We ran HSE06 on an O vacancy holding one H in amorphous In-Ga-Zn oxide (In:Ga:Zn = 2:1:1) (mean over sites) (remark: a learned potential made the glass; not checked against measurements) and found that its lowest single-hop barrier (charge +1, from H on metal to a hydroxyl) is 1.25 eV and its lowest single-hop barrier (charge +1, H moves among the metals) is 1.72 eV. We ran scalar-relativistic Hartree-Fock on the S + Cr system (two neutral atoms in free space) (different orbitals for different spins, lowest state found) (remark: unlike r2SCAN's) and found that its net number of unpaired spins (0.4 Å apart) is 0.00, its net number of unpaired spins (1 Å apart) is 6, its net number of unpaired spins (1.1 Å apart) is 6, its net number of unpaired spins (1.2 Å apart) is 6 and its net number of unpaired spins (1.3 Å apart) is 4. When the second intermediate in the aqueous cleavage of the Si-O bond of Si(OH)F2-OSiH3 (a cluster model of SiO2) by F⁻ (6 further explicit waters, etchant at 1 mol/L, associative path; at this point: adduct) is calculated with ωB97M-V/SMD//B3LYP-D4, the Si-O Wiberg bond order (bond to the leaving group) is 0.54, the intrinsic atomic orbital charge on the central Si is 1.93 e and the intrinsic atomic orbital charge on the leaving O is -1.02 e. We ran HISS on a near-interface Si vacancy in SiO₂/Si(110) (site bonded to 1 O + 3 Si, 1.0 Å into Si from interface 1) (remark: one site in one model; includes a wider rearrangement of the stack; not converged with the cell's size; the same calculation in HSE06 missed its lab check) and found that its effective correlation energy U (charge +1) is 0.46 eV. We ran rev-vdW-DF2 on NEt3 adsorbed on Ru(0001), with a quarter layer of O in hcp hollows (2×2) (not dissociated, surface concentration 0.99E14 cm-2) (remark: not checked against measurements) and found that its adsorption energy (negative if bound) is -1.05 eV. We ran HSE06 on r2SCAN+rVV10 geometries on a free-standing (100) slab of polar orthorhombic (Pca21) HfO₂ with 8 cation layers (c-axis polarization, 2 H₂O added to each side of the slab, in-plane cell area 25 Å²) (remark: this method missed its lab check; sensitive to the arrangement of H; the k-mesh can miss a band edge) and found that its ionisation energy (from the bulk band edge, mean of both faces) is 6.98 eV. We ran ωB97M-V/SMD//B3LYP-D4 with no outer waters on the aqueous conversion of [Co(C2H3O3)(H2O)4]⁺ (octahedral, quartet, ligand bound by 1 alcohol OH and 1 carboxyl O, protonated at coordinated alcohol O) to [Co(C2H3O3)(H2O)5]⁺ (octahedral, quartet, ligand bound by 1 carboxyl O, protonated at alcohol O) (balanced by liquid water; ligand, in any protonation state: glycolate) (remark: not checked against measurements) and found that its standard Gibbs energy change at 25 °C is 2.1 kJ/mol. We ran DD-RSH-CAM on Rh on Mg's site in MgO (space group Fm-3m) and found that its distance from the Rh atom to its nearest neighbour, O (charge 0) is 2.11 Å, its displacement of the Rh atom from the lattice site (charge 0) is 0.00 Å, its distance from the Rh atom to its nearest neighbour, O (charge -1) is 2.28 Å and its displacement of the Rh atom from the lattice site (charge -1) is 0.00 Å. We ran r²SCAN on a Zn atom (bonded to 4 O; 3.59 Å from the defect) at interstitial H (charge -1; as H on metal; nearest metals Zn at 1.6 Å, Zn at 1.7 Å, Ga at 2.7 Å, Zn at 3.1 Å and In at 3.1 Å) in InGaZnO₄ in a low-density amorphous state at 5.24 g/cm³ (remark: not checked against measurements; a learned potential made the glass; usually not the lowest form at this charge; without the cell's charged background, about 0.2 eV higher per unit of positive charge; with the core hole its sign may differ) and found that its initial-state Zn 1s binding-energy shift (relative to its element's mean in the defect-free film) is -0.22 eV and its initial-state Zn 1s binding-energy shift (relative to the same atom without the defect) is -0.05 eV. When Ag replacing N in molybdenum mononitride (MoN) (space group Pnma) is calculated with RPBE on r2SCAN geometries (remark: not checked against measurements; the perfect host can distort, which makes this less sure), the solution energy (against bulk Ag and N2) is 6.89 eV. When a Si-on-As substitution (Si_As) in ZB gallium monoarsenide is calculated with DD-RSH-CAM, the distance from the Si atom to its nearest neighbour, Ga (charge 0) is 2.38 Å and the displacement of the Si atom from the lattice site (charge 0) is 0.01 Å. We ran r²SCAN on an O atom (bonded to 2 In and 1 Ga; 2.63 Å from the defect) at an O vacancy holding one H (charge -1; as H on metal; the missing O was bonded to 3 In and 1 Ga; nearest metals Ga at 1.7 Å, In at 1.8 Å, In at 2.5 Å, Ga at 3.6 Å and Ga at 3.7 Å) in amorphous In-Ga mixed oxide with a molar In-to-Ga ratio of 1:1 (remark: such values missed their lab check; a learned potential made the glass; metals trap two of the electrons, and in HSE06 such forms are almost never as stable as charge +1) and found that its quadrupole coupling C_Q of ¹⁷O is 5.54 MHz and its field-gradient asymmetry η is 0.09. We ran rev-vdW-DF2 on MeNH2 adsorbed on bare cubic TaN(100), distorted (not dissociated, surface concentration 0.65E14 cm-2) (remark: the same calculation in r2SCAN+rVV10 missed its lab check; the thin slab distorts; the surface is metastable, as it has a lower form) and found that its adsorption energy (negative if bound) is -1.47 eV. When CN-covered Al/Co-terminated CoAl(110) (0.91 nm² surface supercell) is calculated with optB88-vdW//rev-vdW-DF2 (remark: not checked against measurements; the surface itself rearranges; at best metastable in rev-vdW-DF2), the mean formation energy per adsorbate (7.7 per nm², against CH4(g), NH3(g) and H2(g)) is 1.97 eV and the mean formation energy per adsorbate (9.9 per nm², against CH4(g), NH3(g) and H2(g)) is 2.37 eV. We ran r2SCAN+SOC on orthorhombic La₂InSi₂ (space group No. 55) (r2SCAN-relaxed structure, c < a < b) and found that its ballistic conductance per area (across the (001) plane) is 0.338 ×10¹⁵ S/m², its ballistic conductance per area (across the (100) plane) is 0.146 ×10¹⁵ S/m², its ballistic conductance per area (across the (010) plane) is 0.177 ×10¹⁵ S/m², its ballistic conductance per area (across the (110) plane) is 0.153 ×10¹⁵ S/m², its ballistic conductance per area (across the (101) plane) is 0.299 ×10¹⁵ S/m² and its ballistic conductance per area (across the (011) plane) is 0.327 ×10¹⁵ S/m². When a Ga atom (bonded to 5 O at 1.83 to 2.05 Å) in Ga₂O₃ (amorphous) (pristine, quenched model 4) is calculated with HSE06 on r2SCAN geometries (remark: such values missed their lab check; a learned potential made the glass), the quadrupole coupling C_Q of ⁷¹Ga is 9.9 MHz.